Simulation summary

DFT (LDA) gives ordered PbS$_{0.5}$Se$_{0.5}$ [R$\bar{3}$m] (at a pressure of 1 GPa) a lowest Γ-point phonon frequency excluding acoustic modes (imaginary reported as negative) of 50.41 cm-1. DFT-PBE predicts that Al2PAs [R3m] has a lowest Γ-point phonon frequency excluding acoustic modes (imaginary reported as negative) of 90.36 cm-1.